Calculated properties

Calculations on the Ga–S complex (Ga_Al–S_N) in AlN (charge -1, atom: Al with 3 N at 1.85 to 1.86 Å and 1 S at 2.21 Å, 2.2 Å from the defect) with r²SCAN ΔSCF (remark: such values missed their lab check, which had only other elements) yield a core-level Al 2p binding-energy shift (relative to the perfect crystal) of -0.18 eV, an initial-state part of the Al 2p shift (relative to the perfect crystal) of -0.05 eV and a final-state (screening) part of the Al 2p shift (relative to the perfect crystal) of -0.13 eV.